r2SCAN predicts that an In atom (bonded to 6 O; 3.61 Å from the defect) at an O vacancy (charge +2; the missing O was bonded to 3 In and 1 Ga; nearest metals In at 2.1 Å, Ga at 2.3 Å, In at 2.5 Å, In at 3.0 Å and Ga at 3.3 Å) in a-InGaZnO<sub>4</sub> (remark: not checked against measurements; a learned potential made the glass; includes a lasting rearrangement of the glass; without the cell's charged background, about 0.2 eV higher per unit of positive charge; with the core hole its sign may differ) has an initial-state In 1s binding energy relative to the average for indium in the defect-free film of 0.10 eV and an initial-state In 1s core-level binding energy shift relative to the same atom in the defect-free structure of 0.28 eV.